In5P3As2 (space group I-4m2) was studied in PET-OMAD-S (machine-learned potential), where its bulk modulus B0 equals 61 GPa. Within PET-OMat-S (machine-learned potential), In3Sc2YN6 (space group #164) is found to have a bulk modulus B0 of 165 GPa. CaClI (space group C2/m) was studied in rVV10, where its bulk modulus B0 equals 17 GPa. Ni2CuIn (space group P4/mmm) was studied in LDA, where its bulk modulus B0 equals 186 GPa. Within PBEsol, TaNbAsP (space group Pmm2) is found to have a bulk modulus B0 of 197 GPa. AgBO2 (space group #122) was studied in MACE-MPA-0 (machine-learned potential), where its bulk modulus B0 equals 178 GPa. TlAlSb2 (space group #122) was studied in LDA, where its bulk modulus B0 equals 47 GPa. ZnSiN2 (space group #166) was studied in PET-MAD-S 1.6 (machine-learned potential), where its bulk modulus B0 equals 249 GPa.